At the r²SCAN level, a vacancy of Si in beta-Si3N4 (P63/m) (net spin 1 μB at charge -3 and 0 μB at charge -4) (remark: an unsure charge correction; such barriers missed their lab check, and real ones can be far lower) shows a classical electron trapping barrier from configuration-coordinate potential energy curves, defect charge -3 before capture of 0.52 eV, an electron capture barrier from Marcus theory (initial charge state -3) of 0.72 eV and a Marcus barrier for valence-band hole capture by the -4 charge state of 1.50 eV.

At the transition-state theory on rev-vdW-DF2//r2SCAN+rVV10 (no better than guessing on published processes) level, the initial uptake of bis(ethylbenzene)molybdenum after the inhibitor bis(dimethylamino)dimethylsilane (100 Pa; a full layer wherever it stays) on bare TiN(100) versus amorphous SiO2 with 4.1 OH per nm² (precursor at 10 Pa) (remark: this method missed its lab check on sticking probabilities; first steps on ideal surfaces, not a film's selectivity; one patch of a glass that a learned potential made; the slab has a lower form; this approach missed its lab check on selectivity; uptake on SiO2 is rough; uptake on TiN(100) is rough) shows a log10(rate on TiN(100) / rate on SiO2) at 150 °C of 17.6 and a log10(rate on TiN(100) / rate on SiO2) at 250 °C of 13.8.

At the HSE06 level, vanadium at an interstitial site in diamond cubic elemental silicon (Fd-3m, cubic) (charge +2, spin 3/2, about Td symmetry, nucleus: V with 10 Si at 2.47 to 2.76 Å, part of the defect and with the most spin) (remark: transition-metal guests' couplings missed their lab check; the orbital term is left out, and may be large) shows an A(⁵¹V) principal value (smallest in magnitude) of -64.7 MHz, a middle ⁵¹V HFC tensor eigenvalue (sorted by absolute value) of -64.7 MHz, a ⁵¹V principal hyperfine parameter Aii of greatest magnitude of -64.7 MHz and a core-polarization contribution to the isotropic ⁵¹V hyperfine coupling constant of -189 MHz.

According to r2SCAN+rVV10 on rescaled rev-vdW-DF2 geometries, Cu in place of one Ni atom 0.1 Å below the Ni/Si-terminated NiSi(010) surface (axes b < a < c) (remark: the same calculation in rev-vdW-DF2 missed its lab check on pure metals) has a Cu_Ni defect formation energy (μ_Cu from solid Cu, μ_Ni from ferromagnetic bulk Ni) of 0.58 eV and an energy of segregation from the corresponding site 5.0 Å deep to this site (negative if favorable) of -0.73 eV.

At the scalar-relativistic r2SCAN level, an isolated pair of neutral Zr and La atoms (lowest electronic state found, relative to the separate atoms) (remark: not checked against measurements; r2SCAN's free Zr atom has a configuration that isn't the lowest in CCSD(T); r2SCAN's free La atom has a configuration that isn't the lowest in CCSD(T)) shows an energy relative to the separated atoms at R = 1.8 Å of 6.179 eV, an energy relative to the separated atoms at R = 2 Å of 0.247 eV, an energy relative to the separated atoms at R = 2.2 Å of -1.832 eV and an energy relative to the separated atoms at R = 2.4 Å of -2.490 eV.

At the HSE06 on r2SCAN geometries level, a Ga atom (neighbours O at 1.84, 1.87, 1.90 and 1.98 Å; nearest metal In at 2.96 Å; 4.84 Å from the defect) at an O vacancy holding one H (charge 0; as H on metal; the missing O was bonded to 3 Ga; nearest metals Ga at 1.6 Å, Ga at 1.9 Å, Ga at 2.3 Å, Ga at 3.4 Å and Ga at 3.6 Å) in amorphous In-Ga oxide (In:Ga = 1:5) (remark: not checked against measurements; a learned potential made the glass; this method's Ga and In couplings were 30 to 70% too small in two measured radicals; the isotropic part lacks core polarization; this form is never the stable one in HSE06) shows a ⁶⁹Ga isotropic hyperfine coupling constant of 85.0 MHz, a principal value of A(⁶⁹Ga) with the smallest magnitude of 78.0 MHz, a ⁶⁹Ga hyperfine principal value (intermediate in magnitude) of 78.0 MHz and a principal value of A(⁶⁹Ga) with the largest magnitude of 100 MHz.

According to PBE0-D3(BJ)//ωB97X-D3(BJ), the gas-phase DEA reaction TaOBr2 + e⁻ → TaOBr⁻ + Br (remark: not checked against measurements; includes a large, rough spin-orbit shift) has a thermochemical threshold at 0 K of 2.80 eV.

At the optB88-vdW//r2SCAN+rVV10 level, the reaction Hf(NMe2)4 → C8H23HfN4* + H* (by C-H scission; Hf(NMe2)4 = tetrakis(dimethylamido)hafnium) at a full inhibitor layer of 3-hexyne (bound by hexyne → C6H9* + H*; 2.6 per nm²), less one molecule per cell, on bare C54-TiSi2(001) (1.57 nm² cell) (remark: not checked against measurements; from a constrained structure, not a true saddle; the slab has a lower form) shows a transition-state energy relative to the separated reactants of -0.70 eV, a barrier height measured from the adsorbed state of 1.19 eV and an ETS(inhibited) − ETS(uninhibited), each at its best site of 1.60 eV.